## A-type lanthana, oxygen divacancy (V_O–V_O), charge +1, spin 1/2, on the O site with 6 La at a mean 2.73 Å and the O site with 4 La at a mean 2.39 Å, about Cs symmetry, nucleus: La with 6 O at 2.33 to 2.74 Å, 6.94 Å from the atom with the most spin
HSE results
remark: hardly checked against measurements for such a metal; the orbital term is left out, and may be large; the isotropic part lacks core polarization
principal ¹³⁹La hyperfine coupling of smallest magnitude: 67.3 MHz
principal ¹³⁹La hyperfine coupling of second-largest magnitude: 67.7 MHz
principal ¹³⁹La hyperfine coupling of largest magnitude: 111 MHz